Computed values

Calculations on the gas-phase abstraction WH2Cp2 + NH2 → WHCp2 + NH3 with transition-state theory with Eckart tunneling on ωB97M-V//ωB97X-D3(BJ) (remark: not checked against measurements; overstated, as the saddle lies below the reactants; strong spin-orbit coupling is left out) yield a log₁₀[k∞(100 °C)/(cm³ molec⁻¹ s⁻¹)] of -11.8, a log₁₀[k∞(200 °C)/(cm³ molec⁻¹ s⁻¹)] of -11.9, a log₁₀[k∞(300 °C)/(cm³ molec⁻¹ s⁻¹)] of -11.9 and a log₁₀[k∞(400 °C)/(cm³ molec⁻¹ s⁻¹)] of -11.9.

Calculations on the gas-phase reaction HfCpCl3 + cyclo[CH2SiH2CH2SiH2] → Hf(CH2SiH2CH2SiH2(cyclo[CHCHCHCHCH]))Cl3 (second reactant: a molecular model of a carbosilane ring of two Si; surface modeled: a low-k organosilicate) with transition-state theory with Eckart tunneling on PBE0-D3(BJ)//ωB97X-D3(BJ) (remark: not checked against measurements; another of the model's groups binds in the highest saddle, which may lie too low) yield a log₁₀[k∞(100 °C)/(cm³ molec⁻¹ s⁻¹)] of -43.9, a log₁₀[k∞(200 °C)/(cm³ molec⁻¹ s⁻¹)] of -38.0, a log₁₀[k∞(300 °C)/(cm³ molec⁻¹ s⁻¹)] of -34.2 and a log₁₀[k∞(400 °C)/(cm³ molec⁻¹ s⁻¹)] of -31.4.